r2SCAN+rVV10 shifted to the HSE06 gap run on C9H14O6 in P21 finished: refractive index at 16° from [001] at a wavelength of 589 nm = 1.58, index of refraction along b at a wavelength of 589 nm = 1.62, n (λ = 589 nm, E at 25° to a) = 1.65
r2SCAN meta-GGA run on Al1 Ga2 Y5 in I4/mcm, #140 finished: bulk elastic modulus = 61 GPa
r2SCAN+rVV10 run on TlAuNpTe3 in P21/m finished: local magnetic moment on Au = -0.04 Bohr magnetons, local magnetic moment on Np = 3.53 Bohr magnetons
r2SCAN meta-GGA run on ordered Hf0.5Ti2.5Mn2 in P4/mmm, #123 finished: local magnetic moment on Hf = 0.11 Bohr magnetons
r2SCAN meta-GGA run on Co1 Pt2 Rh1 in P4/mmm, #123 finished: μ_0M = 0.65 T, P(E_F) = -22 %
r2SCAN meta-GGA run on Cu1 Se1 in P6_3mc, #186 finished: average partial charge on copper by Bader partitioning = 0.50 e, average partial charge on selenium by Bader partitioning = -0.50 e
HSE06 hybrid DFT run on Ca2 Na4 P4 Ti1 in Cc, #9 finished: computed electronic band gap = 2.0 eV
r2SCAN+rVV10 run on Ge1 Sb1 Se2 Y4 in P2/m, #10 finished: width of the photon-energy range with hyperbolic dispersion = 0.00 eV, average imaginary part of the interband relative permittivity (800–2500 nm) = 2.9
r2SCAN+rVV10 run on Hg1 K1 Sb1 Te3 in Cmc2_1, #36 finished: E_hull = 0.0 meV per atom, cohesion energy = 2.46 eV/atom, ρ = 6.18 g/cm3, SOC-corrected formation energy = -0.465 eV/atom
r2SCAN meta-GGA run on Sc2Mg3Hf2 in Cmmm finished: avg. Bader vol. (Sc) = 15.2 Å3, avg. Bader vol. (Mg) = 22.4 Å3, avg. Bader vol. (Hf) = 33.1 Å3
r2SCAN meta-GGA run on K3 O6 Sc1 Y2 in C2/m, #12 finished: CBM effective mass = 0.76 m0
r2SCAN meta-GGA run on Al1 Mn1 Zr1 in Imma, #74 finished: normalized volume derivative of the magnetic moment, (V/M)(dM/dV) = 1.17, bulk modulus = 90.1 GPa
r2SCAN meta-GGA run on Al1 Ba1 Pt2 in R-3m, #166 finished: Al NQCC (absolute value) = 12.1 MHz, highest Al NQR frequency = 3.64 MHz
r2SCAN meta-GGA run on Al1 Co2 Hf2 Pt2 Zn1 in P-4m2, #115 finished: unscreened plasma frequency = 3.31 eV, rms Fermi velocity ⟨v_F²⟩^(1/2) = 4.83 ×10⁵ m/s, λ × ρ_0 = 22.5 ×10⁻¹⁶ Ω m², smallest principal plasma frequency = 3.29 eV, maximum plasma energy ħω_p = 3.33 eV, ρ × λ (best axis) = 22.3 ×10⁻¹⁶ Ω m²
r2SCAN meta-GGA run on B24 Sr3 Y1 in Pmmm, #47 finished: T_vis of a 10 nm film = 75 %, width of the photon-energy range with hyperbolic dispersion = 0.17 eV, average imaginary part of the interband relative permittivity (800–2500 nm) = 5.2
r2SCAN meta-GGA run on La2IrPdP2 in P-6m2, 193Ir Mössbauer spectrum finished: isomeric shift of iridium referred to Ir metal = 0.42 mm/s